First-principles data

| crystal | space group | case | functional | quadrupole coupling eQVzz/h of ⁶⁹Ga [MHz] | net spin on the atom (in its Voronoi cell) [electrons] |
|---|---|---|---|---|---|
| wurtzite GaN | P63mc | Mn on Ga's site next to interstitial H, charge +1, spin 2, about Cs symmetry, nucleus: Ga with 4 N at 1.92 to 1.99 Å, 2.78 Å from the atom with the most spin | PBEsol on HSE06 geometries | 17.8 | 0.009 |